DFT results

r²SCAN ΔSCF on r²SCAN+rVV10 geometries run on bare Rh(111) slab, surface Rh atom (bonded to 9 Rh, and to C of the adsorbate; 0.1 Å above the adsorbate-free surface's top heavy atom; one of 2 alike) beside intact adsorbed C2H2, surface coverage 1.01 nm⁻² finished: Rh 3d5/2 core-level binding energy (CLBE, Fermi-level reference, aligned to one measured peak) = 307.13 eV, rhodium 3d5/2 core-electron binding energy shift (ΔCEBE) from the same level in the substrate = -0.09 eV, Rh 3d5/2 initial-state shift vs. the substrate line = -0.29 eV, relaxation contribution to the Rh 3d5/2 chemical shift with respect to the substrate peak = 0.20 eV